Simulation summary

compound & symmetry & case & lab value & method & remark & result \\
\hline
Ag2MgSnTe4 & I-4 & - & - & r2SCAN & - & energy of formation -0.39 eV/atom \\
trigonal CaCd$_2$Sb$_2$ & P$\bar{3}$m1, no. 164 & - & - & HSE06 & - & calculated band gap 0.81 eV \\
double perovskite bismuth nickel manganese oxide & P2$_1$/c, no. 14 & - & Bi2NiMnO6 (C2): saturation moment per atom = 0.4 μB (bulk) & r2SCAN+U & - & largest atomic moment 2.73 μB; magnetisation 0.50 T; lead of parallel spins over the best other order 18 meV per magnetic atom \\
Ca2CuZn2P3 & P63/mmc & - & - & r2SCAN & - & density 4.07 g/cm³; energy above competing phases -1 meV/atom; cohesive energy 3.55 eV/atom \\
tetragonal CuZnAuSiTe$_4$ & I$\bar{4}$, no. 82 & - & - & HSE06+D3 & - & calculated band gap 1.30 eV \\
nickelskutterudite (NiAs$_3$) & - & - & - & r2SCAN & - & shear modulus 57 GPa; Young's modulus 145 GPa \\
trigonal Zr$_3$C$_2$Br$_2$ & P$\bar{3}$m1, no. 164 & - & - & r2SCAN, from the optical spectrum & - & plasma energy of the free electrons 2.54 eV \\
tetragonal LiIn$_2$AsS$_2$ & I$\bar{4}$m2, no. 119 & bands: hse06, direction: fastest, kelvin: 300, field: 100, length: 50 & - & ensemble Monte Carlo (on r2SCAN's valleys corrected by HSE06) & - & maximum drift velocity of electrons 1.94 10⁷ cm/s; field at which electrons reach 90% of their maximum velocity 33 kV/cm; field at the electrons' peak velocity 45 kV/cm; fall of the electrons' velocity between the field of its maximum and twice that field 32 %; drift velocity of electrons at 100 kV/cm 1.23 10⁷ cm/s; mean energy of electrons at 100 kV/cm 0.755 eV \\
tetragonal CsPt$_2$SnGe & I4mm, no. 107 & - & - & PBEsol, from the Fermi surface & - & mean plasma frequency 3.29 eV \\
hexagonal Ca$_2$CuSiS & P6$_3$/mmc, no. 194 & - & - & a learned potential, on a structure that the potential relaxed and DFT didn't & - & volume by a learned potential, on a structure that it relaxed and DFT didn't 21.25 Å³ per atom; formation energy by a learned potential, on a structure that it relaxed and DFT didn't -1.171 eV per atom; energy above rivals by a learned potential, on a structure that it relaxed and DFT didn't 43 meV per atom \\
triclinic Y$_8$Cu$_7$MgO$_{20}$ & P1, no. 1 & - & - & r2SCAN+U & the magnetic order is undecided & net moment 0.03 μB/atom \\
tetragonal CuAg$_2$Ge$_2$Si$_3$P$_6$ & I$\bar{4}$2m, no. 121 & - & - & r2SCAN & - & net moment 0.00 μB/atom \\
orthorhombic BeAlAsTe & Pmn2$_1$, no. 31 & - & - & r2SCAN & - & density 4.34 g/cm³; energy above competing phases 16 meV/atom; cohesive energy 3.66 eV/atom \\
rhombohedral Rb$_6$BaBi$_7$O$_{21}$(21$\bar{3}$1) & R$\bar{3}$, no. 148 & - & - & r2SCAN & - & surface energy 0.62 J/m2 \\
monoclinic actinium sesquioxide & C2/m, no. 12 & - & Ac2O3 (P-3m1): density = 9.19 g/cm³ (printed as specific gravity) & r2SCAN & - & density 9.01 g/cm³; energy above competing phases 24 meV/atom; cohesive energy 6.68 eV/atom \\
orthorhombic BaSrGe & Pnma, no. 62 & - & - & LAK & - & net moment 0.00 μB/atom \\